Q: What does DFT (PBE) give for the WC gate electrode on 1.8-nm-thick HfO$_2$ and 0.5-nm-thick SiO$_2$ with a capping plane containing 2 Y and a contact plane containing 2 Ta?
A: The work of separation is 4.98 J m-2.